DFT results

compound & symmetry & functional & direct absorption onset at α = 1 μm⁻¹ [eV] & theoretical energy difference ΔE (absorption onset minus band gap) [eV] & direct absorption onset at α = 10 μm⁻¹ [eV] & absorption coefficient at 589 nm from direct transitions [per μm] & ideal solar cell efficiency for a 0.5 μm thick absorber with direct absorption only [%] \\
\hline
monoclinic Co$_{2}$(OH)$_{3}$Cl & C2/m, monoclinic & r²SCAN+U shifted to the HSE06 gap & 4.62 & 0.31 & 6.43 & 0.00 & 0.0 \\
rhombohedral TlH$_{3}$Cl$_{6}$ & R3m, rhombohedral & r²SCAN+rVV10 shifted to the HSE06 gap & 3.36 & 0.33 & 3.86 & 0.00 & 1.8 \\
triclinic MgMnSiO$_{5}$ & P$\bar{1}$, triclinic & r²SCAN+U shifted to the HSE06 gap & 3.33 & 0.12 & 3.39 & 0.00 & 1.7 \\
KNaFe2Br8 & P-3 & r²SCAN+U+rVV10 shifted to the HSE06 gap & 3.17 & 0.07 & 3.29 & 0.00 & 3.0 \\
KIrBeH6 & P312 & r²SCAN shifted to the HSE06 gap + SOC & 4.13 & 0.87 & 4.89 & 0.00 & 0.0 \\
CsLiSnCl6 & P312 & r²SCAN+rVV10 shifted to the HSE06 gap & 4.61 & 0.14 & 4.81 & 0.00 & 0.0 \\
rhombohedral Cs$_{4}$PbBr$_{6}$ & - & r²SCAN+rVV10 shifted to the HSE06 gap & 4.78 & 0.06 & 4.92 & 0.00 & 0.0 \\
C8H12IN3 & P-1 & r²SCAN+rVV10 shifted to the HSE06 gap & 4.53 & 0.06 & 5.87 & 0.00 & 0.0 \\
Sr2SiSe4 & Pnma & r²SCAN+rVV10 shifted to the HSE06 gap & 3.78 & 0.34 & 4.13 & 0.00 & 0.7 \\
tetragonal RbKZnF$_{4}$ & I4mm, tetragonal & r²SCAN shifted to the HSE06 gap & 8.03 & 1.24 & 8.55 & 0.00 & 0.0 \\
trigonal Mg$_{2}$SeS & P3m1, trigonal & r²SCAN shifted to the HSE06 gap & 3.93 & 0.07 & 5.26 & 0.00 & 0.1 \\
MnC₅O₅I & Cmcm & r²SCAN+U+rVV10 shifted to the HSE06 gap & 3.91 & 0.17 & 5.06 & 0.00 & 0.1 \\